Compound  Symmetry  Method  Result
Cs₃Ge₂Br₃Cl₄  #44  r2SCAN+rVV10  electron occupation of the 5p subshell per cesium atom 6.0; centroid of the occupied Cs 5p PDOS (E_VBM = 0) -8.47 eV; electron occupation of the 4s subshell per germanium atom 1.9; centroid of the occupied Ge 4s PDOS (E_VBM = 0) -6.85 eV; electron occupation of the 4p subshell per germanium atom 1.7; electron occupation of the 4p subshell per bromine atom 5.5
Fe2MnSb  Fm-3m  r2SCAN  electron occupation of the 3d subshell per iron atom 7.0; band center ε_3d − EF of occupied Fe states -2.28 eV; electron occupation of the 3d subshell per manganese atom 5.8; band center ε_3d − EF of occupied Mn states -2.65 eV; electron occupation of the 5s subshell per antimony atom 1.5; band center ε_5s − EF of occupied Sb states -11.24 eV
InHf₂Te₄  #10  r2SCAN+rVV10  electron occupation of the 5s subshell per indium atom 1.8; band center ε_5s − EF of occupied In states -4.47 eV; electron occupation of the 5p subshell per indium atom 1.2; electron occupation of the 5d subshell per hafnium atom 3.0; electron occupation of the 5s subshell per tellurium atom 1.7; band center ε_5s − EF of occupied Te states -12.00 eV
La₂RuCu  #11  r2SCAN  electron occupation of the 5d subshell per lanthanum atom 2.2; band center ε_5d − EF of occupied La states -1.99 eV; electron occupation of the 4f subshell per lanthanum atom 0.2; band center ε_4f − EF of occupied La states -1.61 eV; electron occupation of the 4d subshell per ruthenium atom 7.5; band center ε_4d − EF of occupied Ru states -1.77 eV
BaAu₃Sb  #63  r2SCAN+rVV10  electron occupation of the 5p subshell per antimony atom 4.0; band center ε_5p − EF of occupied Sb states -3.08 eV
beta-Th  -  r2SCAN  electron occupation of the 6d subshell per thorium atom 3.0; band center ε_6d − EF of occupied Th states -1.27 eV; electron occupation of the 5f subshell per thorium atom 0.4; band center ε_5f − EF of occupied Th states -0.76 eV
Zr2NiRh5  Pbam  r2SCAN  electron occupation of the 4d subshell per zirconium atom 3.0; band center ε_4d − EF of occupied Zr states -2.92 eV; electron occupation of the 3d subshell per nickel atom 8.8; band center ε_3d − EF of occupied Ni states -1.70 eV; electron occupation of the 4d subshell per rhodium atom 8.3; band center ε_4d − EF of occupied Rh states -2.67 eV
Zr₆MoPd  #139  r2SCAN  electron occupation of the 4d subshell per zirconium atom 3.1; band center ε_4d − EF of occupied Zr states -1.44 eV; electron occupation of the 4d subshell per molybdenum atom 5.5; band center ε_4d − EF of occupied Mo states -1.44 eV; electron occupation of the 4d subshell per palladium atom 9.1; band center ε_4d − EF of occupied Pd states -3.90 eV
Nb₆InAl  #200  r2SCAN  electron occupation of the 3p subshell per aluminum atom 2.2; band center ε_3p − EF of occupied Al states -2.51 eV
Ba₄SrAg₅  #123  r2SCAN  electron occupation of the 5p subshell per barium atom 6.0; band center ε_5p − EF of occupied Ba states -14.40 eV; electron occupation of the 4d subshell per silver atom 9.9; band center ε_4d − EF of occupied Ag states -4.89 eV
Y2ZnGa8  P4/mmm  r2SCAN  electron occupation of the 4d subshell per yttrium atom 2.4; band center ε_4d − EF of occupied Y states -2.89 eV; electron occupation of the 3d subshell per zinc atom 9.9; band center ε_3d − EF of occupied Zn states -8.29 eV; electron occupation of the 4s subshell per gallium atom 1.2; band center ε_4s − EF of occupied Ga states -6.16 eV
FrLiBeF₄  #14  r2SCAN  electron occupation of the 2p subshell per fluorine atom 5.7; centroid of the occupied F 2p PDOS (E_VBM = 0) -1.21 eV
GdYAg2Se4  Cmm2  r2SCAN  electron occupation of the 4p subshell per selenium atom 4.8; centroid of the occupied Se 4p PDOS (E_VBM = 0) -2.68 eV
trigonal Ge₂Sb₂Te₅  -  r2SCAN+rVV10  electron occupation of the 4s subshell per germanium atom 1.8; band center ε_4s − EF of occupied Ge states -7.90 eV; electron occupation of the 4p subshell per germanium atom 2.3; electron occupation of the 5s subshell per antimony atom 1.9; band center ε_5s − EF of occupied Sb states -9.60 eV; electron occupation of the 5p subshell per antimony atom 2.8
La2Cu3AuGa4  P-4m2  r2SCAN  electron occupation of the 5d subshell per gold atom 9.5; band center ε_5d − EF of occupied Au states -5.09 eV; electron occupation of the 4s subshell per gallium atom 1.2; band center ε_4s − EF of occupied Ga states -6.32 eV; electron occupation of the 4p subshell per gallium atom 2.4; band center ε_4p − EF of occupied Ga states -2.53 eV
Au₂ZnGa₈  #12  r2SCAN  electron occupation of the 5d subshell per gold atom 9.6; band center ε_5d − EF of occupied Au states -5.29 eV; electron occupation of the 3d subshell per zinc atom 9.9; band center ε_3d − EF of occupied Zn states -7.96 eV; electron occupation of the 4s subshell per gallium atom 1.2; band center ε_4s − EF of occupied Ga states -6.00 eV
vendidaite (Al₂(SO₄)(OH)₃Cl·6H₂O)  -  r2SCAN+rVV10  electron occupation of the 3p subshell per aluminum atom 0.7; centroid of the occupied Al 3p PDOS (E_VBM = 0) -4.21 eV; electron occupation of the 1s subshell per hydrogen atom 0.4; centroid of the occupied H 1s PDOS (E_VBM = 0) -6.56 eV; electron occupation of the 3p subshell per sulfur atom 1.2; centroid of the occupied S 3p PDOS (E_VBM = 0) -5.63 eV
CeAc(BO₃)₂  #15  r2SCAN+U  electron occupation of the 5d subshell per cerium atom 1.1; centroid of the occupied Ce 5d PDOS (E_VBM = 0) -5.60 eV; electron occupation of the 4f subshell per cerium atom 1.2; centroid of the occupied Ce 4f PDOS (E_VBM = 0) -0.35 eV; electron occupation of the 6d subshell per actinium atom 1.0; centroid of the occupied Ac 6d PDOS (E_VBM = 0) -5.28 eV
YScTi₂Ge₂  #99  r2SCAN  electron occupation of the 4d subshell per yttrium atom 2.1; band center ε_4d − EF of occupied Y states -2.01 eV; electron occupation of the 3d subshell per scandium atom 1.8; band center ε_3d − EF of occupied Sc states -1.46 eV; electron occupation of the 3d subshell per titanium atom 2.9; band center ε_3d − EF of occupied Ti states -1.42 eV
Cs₂RbMnH₆  #139  r2SCAN  electron occupation of the 5p subshell per cesium atom 6.0; centroid of the occupied Cs 5p PDOS (E_VBM = 0) -10.15 eV; electron occupation of the 4p subshell per rubidium atom 6.0; centroid of the occupied Rb 4p PDOS (E_VBM = 0) -13.08 eV; electron occupation of the 3d subshell per manganese atom 5.3; centroid of the occupied Mn 3d PDOS (E_VBM = 0) -4.06 eV
Mn2FeSnO6  P1  r2SCAN+U  electron occupation of the 5p subshell per tin atom 0.9; centroid of the occupied Sn 5p PDOS (E_VBM = 0) -5.70 eV; electron occupation of the 2p subshell per oxygen atom 5.1; centroid of the occupied O 2p PDOS (E_VBM = 0) -4.22 eV
Hg₂CdGeF₆  #12  r2SCAN+rVV10  electron occupation of the 4p subshell per germanium atom 0.7; centroid of the occupied Ge 4p PDOS (E_VBM = 0) -6.21 eV; electron occupation of the 2p subshell per fluorine atom 5.6; centroid of the occupied F 2p PDOS (E_VBM = 0) -4.38 eV
Rb₃Mn₂Cl₂F₅  #139  r2SCAN+U  electron occupation of the 4p subshell per rubidium atom 6.0; centroid of the occupied Rb 4p PDOS (E_VBM = 0) -8.95 eV; electron occupation of the 3d subshell per manganese atom 5.1; centroid of the occupied Mn 3d PDOS (E_VBM = 0) -1.80 eV; electron occupation of the 3p subshell per chlorine atom 5.7; centroid of the occupied Cl 3p PDOS (E_VBM = 0) -1.76 eV
C₁₂H₁₂ClNO₃  #2  r2SCAN+rVV10  electron occupation of the 2p subshell per carbon atom 2.7; centroid of the occupied C 2p PDOS (E_VBM = 0) -4.86 eV; electron occupation of the 1s subshell per hydrogen atom 0.7; centroid of the occupied H 1s PDOS (E_VBM = 0) -5.48 eV; electron occupation of the 2p subshell per oxygen atom 4.5; centroid of the occupied O 2p PDOS (E_VBM = 0) -3.53 eV
Rb₆MgF₈  #225  r2SCAN  electron occupation of the 4p subshell per rubidium atom 6.0; centroid of the occupied Rb 4p PDOS (E_VBM = 0) -7.48 eV; electron occupation of the 2p subshell per fluorine atom 5.9; centroid of the occupied F 2p PDOS (E_VBM = 0) -0.61 eV
SrRu2B2  I4/mmm  r2SCAN  electron occupation of the 4d subshell per ruthenium atom 7.4; band center ε_4d − EF of occupied Ru states -2.76 eV; electron occupation of the 2p subshell per boron atom 2.4; band center ε_2p − EF of occupied B states -3.41 eV
AsSO₅  #2  r2SCAN  electron occupation of the 4s subshell per arsenic atom 1.2; centroid of the occupied As 4s PDOS (E_VBM = 0) -8.60 eV; electron occupation of the 4p subshell per arsenic atom 1.3; centroid of the occupied As 4p PDOS (E_VBM = 0) -6.99 eV; electron occupation of the 3p subshell per sulfur atom 1.2; centroid of the occupied S 3p PDOS (E_VBM = 0) -7.46 eV
Ba₃Bi₂F₁₂  #1  r2SCAN  electron occupation of the 2p subshell per fluorine atom 5.7; centroid of the occupied F 2p PDOS (E_VBM = 0) -1.58 eV
YNi₅Zn₇  #44  r2SCAN  electron occupation of the 4d subshell per yttrium atom 2.6; band center ε_4d − EF of occupied Y states -2.79 eV; electron occupation of the 3d subshell per nickel atom 9.0; band center ε_3d − EF of occupied Ni states -1.84 eV; electron occupation of the 3d subshell per zinc atom 10; band center ε_3d − EF of occupied Zn states -7.50 eV
Tl₂Pb₃HfSe₆  #12  r2SCAN+rVV10  electron occupation of the 6s subshell per thallium atom 1.9; centroid of the occupied Tl 6s PDOS (E_VBM = 0) -4.67 eV; electron occupation of the 6p subshell per thallium atom 1.1; electron occupation of the 6s subshell per lead atom 1.9; centroid of the occupied Pb 6s PDOS (E_VBM = 0) -7.77 eV; electron occupation of the 6p subshell per lead atom 1.6
Nb3Co5B2  P4/mbm  r2SCAN  electron occupation of the 4d subshell per niobium atom 4.3; band center ε_4d − EF of occupied Nb states -2.75 eV; electron occupation of the 3d subshell per cobalt atom 7.7; band center ε_3d − EF of occupied Co states -2.54 eV; electron occupation of the 2p subshell per boron atom 2.8; band center ε_2p − EF of occupied B states -4.33 eV
Y₃Ni₃Zn  #63  r2SCAN  electron occupation of the 4d subshell per yttrium atom 2.3; band center ε_4d − EF of occupied Y states -2.10 eV; electron occupation of the 3d subshell per nickel atom 8.9; band center ε_3d − EF of occupied Ni states -2.01 eV; electron occupation of the 3d subshell per zinc atom 9.9; band center ε_3d − EF of occupied Zn states -7.32 eV